Computed values

## Al on Si's site with added H near the interface of nitrided SiO2 on 4H-SiC(11-20), 2.1 Å into the 4H-SiC from interface 1
r2SCAN results
remark: one site in one model; its depth differs with its charge; not checked against measurements
H binding energy, interstitial reference 6.8 Å into the 4H-SiC (positive = bound), p-type limit with EF at the 4H-SiC VBM: 2.77 eV
binding energy (positive if bound) relative to interstitial H 6.8 Å into the 4H-SiC, Fermi level at mid-gap of 4H-SiC: 2.86 eV
hydrogen binding energy (> 0 if bound) relative to the interstitial 6.8 Å within 4H-SiC, EF at the CBM of 4H-SiC: 0.42 eV